Calculated properties

| crystal | case | method | remark | Au 4f7/2 BE (vs. EF, one-point calibration to experiment) [eV] | Au 4f7/2 relative binding energy (substrate line set to zero) [eV] |
|---|---|---|---|---|---|
| adsorbate-free Au(111) | surface Au atom (bonded to 9 Au, and to Cl of the adsorbate; level with the adsorbate-free surface's top heavy atom; one of 3 alike) beside the adsorbed product of the step SiH2Cl2 → SiH2Cl* + Cl*, coverage 0.86 per nm² | PBEsol ΔSCF on r2SCAN+rVV10 geometries | its lab check passed, but had no case like this; the real surface's full reconstruction is left out; the product may have lower forms | 83.56 | -0.38 |